Q: What does r²SCAN+rVV10 on rescaled r²SCAN geometries give for C trapped at a vacancy of O in IrO2 (space group P42/mnm) (C next to 3 Ir and 1 O, including the vacancy's formation, C taken from CH4 with release of H2, removed O referred to the pure element) (remark: not checked against measurements)?
A: The solution energy without ZPE correction is 4.31 eV and the ΔE_sol (with r2SCAN ZPE correction) is 3.77 eV.

Q: What does RPBE on r²SCAN geometries give for Cu on the Ni site (Cu(Ni)) in NiSi2 (space group Fm-3m, #225) (remark: not checked against measurements)?
A: The Cu impurity formation energy, referenced to bulk Cu and bulk Ni is 1.77 eV.

Task: estimate the HSE06 on r²SCAN geometries result for an added Ti atom in a-SiO2 (q = +1, midgap Fermi level, mean over the most stable site in each supercell) (remark: not checked against measurements; a learned potential made the glass).
Answer: formation energy with μ_Ti set to the energy of an isolated Ti atom -4.04 eV

Task: estimate the PBEsol on r²SCAN geometries result for Zn on the Ir site (Zn(Ir)) in IrAl (space group Pm-3m, #221) (remark: not checked against measurements).
Answer: Zn impurity formation energy, referenced to bulk Zn and bulk Ir 1.84 eV

Task: estimate the r2SCAN result for a single Co impurity atom in amorphous BN with sp² bonding (q = +2, midgap Fermi level, mean over the most stable site in each supercell) (remark: not checked against measurements; the glass is a bond-switching model; the glass settled further in some cells).
Answer: formation energy in the Co-rich limit (bulk Co reference) 2.23 eV and formation energy with μ_Co set to the energy of an isolated Co atom -2.40 eV

Task: estimate the PBEsol on r²SCAN geometries result for Nb on the Ni site (Nb(Ni)) in NiSi (space group Pnma, #62) (remark: not checked against measurements).
Answer: Nb impurity formation energy, referenced to bulk Nb and bulk Ni 2.02 eV

Q: What does PBEsol on r²SCAN geometries give for an added Rh atom in a-ZnSnO3 (q = -1, midgap Fermi level, mean over the most stable site in each supercell) (remark: not checked against measurements; a learned potential made the glass)?
A: The formation energy in the Rh-rich limit (bulk Rh reference) is 2.21 eV and the formation energy with μ_Rh set to the energy of an isolated Rh atom is -4.46 eV.

Q: What does r2SCAN give for interstitial Cu in RuSi (space group Pm-3m) (remark: not checked against measurements)?
A: The Cu defect formation energy (reference: elemental bulk Cu) is 6.43 eV.